Task: estimate the rev-vdW-DF2 result for the band of the antisymmetric Hf-O stretch of O bonded to two Hf (mixed with the antisymmetric Hf-O stretch of OH bonded to two Hf; one mode per cell) at the reacting site after the step O-H* + O-HfCl3* → (O)2HfCl2* + HCl (earlier: HfCl4 binds at O-H and loses Cl as HCl) on OH-terminated amorphous HfO₂ (6.7 OH nm⁻²) (computational cell 1.2 nm² in area) (remark: not checked against measurements; one small patch, and a learned potential made the glass; the product may have lower forms).
Answer: infrared intensity (per cell, field normal to the surface) 2.8 km/mol

Q: What does PBEsol on r²SCAN geometries give for In migration by the vacancy mechanism in MoC in P-6m2 (on C's site, paired with a vacancy of C) (remark: not checked against measurements; an upper bound; activation energies built on it missed their lab check)?
A: The migration barrier (within the (001) plane) is 2.57 eV, the upper bound on the migration barrier (in all three dimensions) is 4.61 eV and the top of the highest hop in which the guest moves (above the lowest guest-vacancy pair) is 2.06 eV.